{"compound": "bond scission of adsorbed CH3C(CH2)C(CH2)CH2 that gives CH3C(CH)C(CH2)CH2* and H* on ruthenium (10-15)", "method": "optB88-vdW//rev-vdW-DF2", "remark": "the same calculation in rev-vdW-DF2 missed its lab check", "activation barrier relative to the adsorbed reactant [eV]": 0.63}
{"compound": "reaction W(C6H6)2(g) + 5 SiH2I2(g) → WSi2(s) + 3 SiI2(g) + 6 C2H2(g) + 3 H2(g) + 4 HI(g)", "method": "ωB97M-V with measured sublimation enthalpies and rev-vdW-DF2's formation energy of the solid", "remark": "this method missed its lab check", "ΔH(298 K) of reaction [eV]": 15.71}
{"compound": "β-Si3N4(0001) with surface group densities of 6.0 nm⁻² for NH2 and 6.0 nm⁻² for NH", "system": "etch step (*N)2(*NH)GeF + H2O(g) → (*N)2GeF(OH)···*NH2 (H2O adding across the Ge-N back bond (to *NH); Ge in place of the reacting Si atom), 1.50 nm² surface cell", "method": "RPBE//r2SCAN+rVV10", "remark": "not checked against measurements", "E_ads = E(surface + reactant) − E(surface) − E(reactant) [eV]": -0.19, "energy change on forming the product from the separated reactants [eV]": 0.84}
{"compound": "polar o-phase (Pca21) ZrO2 (100) film with 2 layers of metal ions and vacuum on both sides", "system": "P ∥ c, 2 × (O → 2 F) per face, 26 Å² cell", "method": "r2SCAN+rVV10", "remark": "not checked against measurements; rough, as the bare film leaves this phase", "reaction energy ΔEr of the pristine film with HF, releasing H2O, per O replaced by 2 F (negative if favourable) [eV]": -2.146}
{"compound": "ordered Hf0.5Zr0.5O2", "space_group": "Pc, monoclinic", "system": "titanium dopant on a hafnium site, polar orthorhombic phase, Hf and Zr in alternate (001) planes, charge +1, spin 1/2, about C1 symmetry, nucleus: Zr with 7 O at 2.03 to 2.29 Å, 2.29 Å from the atom with the most spin", "method": "DD-PBE0 on HSE06 geometries", "remark": "hardly checked against measurements for such a metal; a lower, rearranged state exists; the isotropic part is numerically unsure by about 3 MHz; the isotropic part lacks core polarization", "isotropic hyperfine parameter a for zirconium-91 [MHz]": 3.75}
{"compound": "N solute at the Σ9(114)[1-10] STGB in bcc Mo", "system": "solute coverage of one atom per 0.84 nm²", "method": "RPBE", "remark": "the same calculation in r2SCAN missed its lab check", "lowest segregation energy, referenced to an interstitial site in bulk Mo (negative values favour segregation) [eV]": -2.02}
{"compound": "O3* dissociation to O2* + O* on Cl/Rh(111) with 6.0 Cl atoms/nm²", "system": "surface cell area 1.01 nm²", "method": "optB88-vdW//rev-vdW-DF2", "remark": "the same calculation in rev-vdW-DF2 missed its lab check on clean surfaces' barriers; the saddle has no imaginary mode on a rigid slab; the saddle is mainly another motion than the bond's breaking", "Ea,rev (from separately adsorbed products) [eV]": 2.18, "TS energy vs. gas-phase reactant [eV]": -2.22}
{"compound": "gaseous TaH2⁻", "system": "triplet, anion of: tantalum dihydride", "method": "ωB97X-D3(BJ)", "remark": "a ground state's spin is unsure", "mode 1 harmonic frequency (3 modes sorted low to high) [cm-1]": 467, "mode 2 harmonic frequency (3 modes sorted low to high) [cm-1]": 1490, "mode 3 harmonic frequency (3 modes sorted low to high) [cm-1]": 1595}
{"compound": "titanium disilicide", "space_group": "Cmcm, orthorhombic", "system": "oxygen at an interstitial site, O incorporated from H2O with loss of H2, at its preferred site coordinated to 2 Si and 2 Ti", "method": "r2SCAN meta-GGA", "remark": "not checked against measurements", "dissolution energy neglecting zero-point vibrations [eV]": 1.82, "heat of solution with zero-point correction [eV]": 1.61}
{"compound": "wurtzite Al0.67Sc0.33N with Gd on 2.08% of the cation sites", "system": "stress-free, one quasi-random Al31Sc16GdN48 cell", "method": "HSE06 hybrid DFT", "c-axis longitudinal speed of sound under open-circuit conditions [km/s]": 8.58}
{"compound": "amorphous InGaZnO4 of low density (5.53 g/cm³)", "system": "In atom (bonded to 5 O; 3.82 Å from the defect) at an O vacancy (charge +2; the missing O was bonded to 2 In and 1 Ga; nearest metals In at 2.4 Å, In at 2.5 Å, Ga at 2.9 Å, Ga at 3.0 Å and Zn at 3.1 Å)", "method": "r2SCAN meta-GGA", "remark": "such values missed their lab check, which had only other elements; a learned potential made the glass; the sign means little, as η is near 1", "indium-115 quadrupolar coupling C_Q [MHz]": -188, "asymmetry parameter η of the electric field gradient tensor": 0.90}
{"compound": "CdI2-type cobalt(IV) oxide", "method": "RPBE//rev-vdW-DF2", "remark": "not checked against measurements; has imaginary modes; open d shells are described poorly without a U", "heat of formation at 298 K from solid cobalt and O2 gas at 1 bar, with harmonic phonons [eV atom⁻¹]": -0.669}
{"compound": "gas-phase formation of a rearranged NSi2H6⁺ ion via e⁻ + BCl2(NSi2H6) → BCl2 + NSi2H6⁺ + 2e⁻", "method": "CCSD(T)//ωB97X-D3(BJ)", "remark": "not checked against measurements", "0 K thermochemical limit for the reaction [eV]": 11.63}
{"compound": "hydroxylated monoclinic HfO2(-111), with 2.3 terminal OH and 2.3 bridging OH per nm²", "system": "N atom (bonded to 2 C and Si; accepting an H bond from O) of intact adsorbed SiH3(NiPr2), coverage 0.76 per nm²", "method": "PBEsol ΔSCF on r2SCAN+rVV10 geometries", "remark": "its lab check passed, but had no case like this", "N 1s core-level binding energy (CLBE, from the surface's pre-adsorption vacuum level, aligned to one measured peak) [eV]": 403.14}
{"compound": "the reaction CH2NH* → CH2N* + H* on W(110)", "method": "rev-vdW-DF2", "remark": "this method missed its lab check", "activation barrier relative to the adsorbed reactant [eV]": 1.01, "TS energy vs. gas-phase reactant [eV]": -1.81}
{"compound": "monoclinic (P21/c) ZrO2 with Ba on 6.25% of the cation sites and Mo on 6.25% of the cation sites", "system": "stress-free, one quasi-random Zr28Ba2Mo2O64 cell", "method": "DFT-LDA", "⟨ε^S⟩, static relative permittivity": 24.9, "smallest principal component of the clamped static dielectric tensor": 20.4, "intermediate principal static dielectric constant (strain-clamped)": 25.3, "highest principal static k value at fixed strain": 28.8}